Computed values

According to DFT-LDA, PbBrI(110) [Pnma] (10.0 Å thick) (remark: doubtful: it includes the strain energy of another functional's geometry) has a surface formation energy of 0.29 J/m^2.
According to DFT (PBEsol), Al3Zn4(0001) [P6_3/m] (9.2 Å thick) has a surface formation energy of 0.67 J/m^2.
According to PET-MAD-S 1.6 (machine-learned potential), ordered AgBS0.5Se1.5(100) [C2] (4.5 Å thick) has a surface formation energy of 0.58 J/m^2.
At the SevenNet-l3i5 (machine-learned potential) level, Zn2Pt2Ti(001) [C2/m] (13.3 Å thick) shows a surface formation energy of 1.30 J/m^2.